Relaxed structures from a DFT study of Be on In's site next to a vacancy of P in InP (F-43m)

They can include metastable forms, forms that only their symmetry keeps from distorting, and reference structures, such as a clean host or a free molecule. Many lattices were held, and may come from another functional. Learned potentials proposed many of the starting structures, and made any amorphous part.

A supercell with the defect (1 Be, 31 In and 31 P atoms), relaxed in r2SCAN:
63
Lattice="0 0 11.8134 0 11.8135 0 -11.8135 0 0" pbc="T T T"
In -8.881 2.968 0.003
In -8.888 8.889 0.013
In -0.046 11.784 0.014
In -2.935 2.992 0.119
In -0.085 5.916 0.086
In -3.271 8.777 0.243
P -4.417 1.44 1.489
P -10.355 1.471 1.485
P -7.347 4.435 1.508
P -10.327 7.373 1.484
P -7.367 10.336 1.464
P -1.534 10.275 1.487
P -1.588 4.542 1.67
In -5.664 8.777 2.633
In -5.789 2.991 2.971
In -0.004 2.981 2.963
In -8.832 5.936 2.973
In -0.065 8.773 2.957
In -8.852 11.805 2.963
In -2.918 11.809 2.988
Be -2.579 5.532 3.329
P -4.238 4.542 4.318
P -1.596 7.198 4.311
P -7.236 7.426 4.301
P -7.343 1.501 4.41
P -10.305 4.44 4.441
P -10.357 10.291 4.407
P -4.42 10.275 4.372
P -1.447 1.478 4.459
In -5.821 5.917 5.821
In -8.807 8.84 5.833
In -2.95 8.773 5.842
In -8.836 2.952 5.909
In -2.944 2.981 5.902
In -0.022 5.912 5.885
In -11.804 11.779 5.917
In -5.892 11.784 5.859
P -7.343 4.465 7.346
P -10.337 1.479 7.383
P -4.421 1.471 7.365
P -1.467 4.44 7.415
P -10.36 7.41 7.36
P -4.423 7.374 7.393
P -7.388 10.337 7.356
P -1.5 10.292 7.363
In -5.901 2.969 8.839
In -8.9 5.898 8.821
In -5.894 8.888 8.833
In -8.87 11.809 8.848
In 0 2.951 8.883
In -2.934 5.937 8.889
In -0.072 8.842 8.912
In -2.945 11.805 8.87
P -7.402 1.51 10.317
P -7.423 7.427 10.298
P -10.363 10.338 10.331
P -1.497 1.5 10.378
P -4.398 4.436 10.374
P -10.376 4.464 10.376
P -4.443 10.335 10.354
P -1.604 7.426 10.483
In -6.031 5.859 11.69
In -5.935 0.026 11.785

A supercell with the defect (1 Be, 31 In and 31 P atoms), relaxed in HSE06:
63
Lattice="0 0 11.8134 0 11.8135 0 -11.8135 0 0" pbc="T T T"
In -8.885 2.964 0.005
In -8.891 8.89 0.015
In -0.045 11.784 0.016
In -2.934 2.989 0.122
In -0.088 5.917 0.088
In -3.271 8.79 0.243
P -4.418 1.44 1.49
P -10.356 1.472 1.488
P -7.352 4.43 1.511
P -10.33 7.375 1.484
P -7.37 10.34 1.461
P -1.532 10.278 1.489
P -1.584 4.537 1.672
In -5.664 8.791 2.636
In -5.786 2.99 2.975
In -0.001 2.98 2.969
In -8.832 5.94 2.972
In -0.065 8.775 2.96
In -8.852 11.807 2.963
In -2.917 11.809 2.989
Be -2.577 5.531 3.328
P -4.234 4.538 4.322
P -1.591 7.197 4.315
P -7.234 7.427 4.298
P -7.342 1.501 4.412
P -10.303 4.441 4.441
P -10.355 10.293 4.408
P -4.416 10.278 4.375
P -1.446 1.477 4.461
In -5.818 5.917 5.818
In -8.806 8.838 5.833
In -2.947 8.774 5.842
In -8.834 2.953 5.91
In -2.938 2.98 5.904
In -0.02 5.91 5.887
In -11.802 11.778 5.919
In -5.89 11.785 5.861
P -7.342 4.467 7.345
P -10.338 1.482 7.384
P -4.417 1.471 7.363
P -1.466 4.441 7.417
P -10.36 7.41 7.359
P -4.423 7.375 7.391
P -7.388 10.337 7.355
P -1.499 10.292 7.365
In -5.9 2.965 8.834
In -8.902 5.899 8.818
In -5.893 8.889 8.83
In -8.871 11.809 8.847
In -11.812 2.952 8.887
In -2.934 5.94 8.888
In -0.072 8.839 8.913
In -2.944 11.805 8.869
P -7.403 1.511 10.315
P -7.426 7.43 10.295
P -10.364 10.338 10.331
P -1.497 1.5 10.379
P -4.395 4.43 10.368
P -10.375 4.466 10.378
P -4.447 10.339 10.35
P -1.608 7.428 10.486
In -6.063 5.82 11.657
In -5.937 0.028 11.784

A supercell with the defect (1 Be, 31 In and 31 P atoms), relaxed in PBEsol:
63
Lattice="0 0 11.8134 0 11.8135 0 -11.8135 0 0" pbc="T T T"
In -8.877 2.973 0.004
In -8.89 8.889 0.01
In -0.045 11.786 0.013
In -2.935 2.992 0.122
In -0.085 5.913 0.091
In -3.258 8.788 0.217
P -4.417 1.438 1.491
P -10.356 1.474 1.483
P -7.344 4.438 1.508
P -10.326 7.373 1.484
P -7.375 10.341 1.464
P -1.533 10.274 1.485
P -1.584 4.537 1.674
In -5.688 8.784 2.646
In -5.789 2.992 2.972
In -0.001 2.978 2.967
In -8.831 5.934 2.972
In -0.066 8.768 2.957
In -8.859 11.809 2.965
In -2.919 11.805 2.988
Be -2.574 5.522 3.334
P -4.236 4.539 4.322
P -1.595 7.193 4.312
P -7.241 7.423 4.308
P -7.344 1.501 4.41
P -10.304 4.439 4.442
P -10.36 10.289 4.407
P -4.422 10.273 4.372
P -1.447 1.475 4.458
In -5.818 5.915 5.825
In -8.811 8.84 5.836
In -2.95 8.768 5.841
In -8.835 2.952 5.911
In -2.94 2.98 5.902
In -0.022 5.909 5.885
In -11.804 11.777 5.916
In -5.893 11.786 5.86
P -7.342 4.465 7.347
P -10.339 1.479 7.382
P -4.421 1.474 7.363
P -1.466 4.439 7.415
P -10.361 7.408 7.358
P -4.422 7.372 7.396
P -7.39 10.338 7.354
P -1.5 10.289 7.361
In -5.899 2.973 8.843
In -8.901 5.896 8.821
In -5.897 8.888 8.831
In -8.87 11.811 8.847
In 0.001 2.95 8.885
In -2.932 5.934 8.891
In -0.068 8.841 8.908
In -2.942 11.809 8.861
P -7.401 1.511 10.317
P -7.427 7.429 10.293
P -10.364 10.34 10.329
P -4.444 10.342 10.345
P -1.499 1.5 10.378
P -4.397 4.438 10.378
P -10.377 4.463 10.377
P -1.596 7.425 10.478
In -6.025 5.875 11.696
In -5.935 0.027 11.785

A supercell with the defect (1 Be, 31 In and 31 P atoms), relaxed in RPBE:
63
Lattice="0 0 11.8134 0 11.8135 0 -11.8135 0 0" pbc="T T T"
In -8.831 3.011 0.012
In -0.056 11.783 0.012
In -2.951 3.015 0.101
In -0.067 5.9 0.102
In -5.778 6.174 0.129
In -3.22 8.732 0.122
P -4.418 1.448 1.488
P -10.349 1.49 1.466
P -7.28 4.51 1.47
P -10.311 7.369 1.483
P -1.559 10.235 1.468
P -7.385 10.332 1.456
P -1.607 4.555 1.672
In -5.787 8.737 2.693
In -0.07 8.752 2.948
In -8.868 0.004 2.96
In -5.806 3.015 2.954
In -0.023 2.974 2.95
In -8.833 5.892 2.962
In -2.939 11.784 2.967
Be -2.585 5.533 3.321
P -4.235 4.556 4.297
P -1.61 7.183 4.296
P -7.283 7.384 4.349
P -4.437 10.236 4.35
P -7.341 1.504 4.399
P -1.465 1.454 4.441
P -10.319 4.42 4.438
P -10.371 10.286 4.394
In -5.804 5.9 5.839
In -8.834 8.844 5.845
In -2.958 8.751 5.838
In -8.833 2.948 5.909
In -2.954 2.975 5.88
In -0.027 5.907 5.88
In -11.81 11.775 5.911
In -5.894 11.784 5.852
P -7.398 10.345 7.349
P -10.342 1.478 7.378
P -4.438 1.49 7.37
P -1.47 4.42 7.401
P -7.339 4.458 7.351
P -10.352 7.39 7.368
P -4.424 7.369 7.41
P -1.512 10.286 7.35
In -5.933 8.876 8.835
In -8.869 0.011 8.852
In -2.948 0.002 8.852
In -11.812 2.947 8.886
In -5.893 3.01 8.889
In -8.868 5.895 8.851
In -2.944 5.893 8.889
In -0.06 8.842 8.886
P -7.39 1.508 10.329
P -7.383 7.397 10.338
P -10.371 10.345 10.322
P -4.452 10.33 10.336
P -1.509 1.503 10.379
P -10.37 4.458 10.379
P -4.437 4.509 10.441
P -1.558 7.386 10.438
In -5.924 0.019 11.796
In -8.886 8.876 11.789
